Simulation summary

- gaseous Ti(NEt2)4, name: tetrakis(diethylamido)titanium: ωB97M-V//ωB97X-D3(BJ) Ti 3d share of the extra electron's orbital in the relaxed anion 91 %, root-mean-square radius of the extra electron's orbital in the relaxed anion 1.2 Å
- gaseous TiH(iPr)3, name: hydridotriisopropyltitanium: ωB97M-V//ωB97X-D3(BJ) Ti 3d share of the extra electron's orbital in the relaxed anion 94 %, root-mean-square radius of the extra electron's orbital in the relaxed anion 1.1 Å